Calculated properties

When the initial uptake of (cyclopentadienyl)tris(dimethylamido)hafnium after the inhibitor (dimethylamino)trimethylsilane (100 Pa; a layer with a one-molecule gap in each cell wherever it stays) on bare Cu(111) versus amorphous SiO2 with 4.1 OH per nm² (precursor at 10 Pa) is calculated with transition-state theory on optB88-vdW//r²SCAN+rVV10 (no better than guessing on published processes) (remark: r2SCAN+rVV10 missed its lab check on sticking probabilities; first steps on ideal surfaces, not a film's selectivity; one patch of a glass that a learned potential made; the slab has a lower form; this approach missed its lab check on selectivity; uptake on Cu(111) may be too high; uptake on SiO2 is rough), the log10 of the uptake rate on Cu(111) over that on SiO2 (150 °C) is -0.1 and the log10 of the uptake rate on Cu(111) over that on SiO2 (250 °C) is -0.2.